{"compound": "isolated Cu adatom on monolayer WS2 under 1.5% biaxial tensile strain", "method": "r2SCAN+rVV10", "distance to the nearest S atom (at the easiest hop's saddle) [Å]": 2.25, "height above the clean surface's outermost atom (at the easiest hop's saddle) [Å]": 1.57, "Bader charge (at the easiest hop's saddle) [e]": 0.31, "magnitude of its Hirshfeld spin moment (at the easiest hop's saddle) [μB]": 0.42}
{"compound": "single C atom adsorbed on monolayer 1T-SnS2", "method": "r2SCAN+rVV10", "remark": "the adatom is metastable, as it's lower once it enters or rearranges the surface; may depend on the cell and k-mesh", "distance to the nearest S atom (at its lowest site) [Å]": 1.83, "height above the clean surface's outermost atom (at its lowest site) [Å]": -0.62, "Bader charge (at its lowest site) [e]": -0.53, "magnitude of its Hirshfeld spin moment (at its lowest site) [μB]": 0.00}
{"compound": "single Rh atom adsorbed on monolayer 1T-PtS2", "method": "r2SCAN+rVV10", "distance to the nearest S atom (at the easiest hop's saddle) [Å]": 2.24, "height above the clean surface's outermost atom (at the easiest hop's saddle) [Å]": 1.34, "Bader charge (at the easiest hop's saddle) [e]": 0.34, "magnitude of its Hirshfeld spin moment (at the easiest hop's saddle) [μB]": 0.81}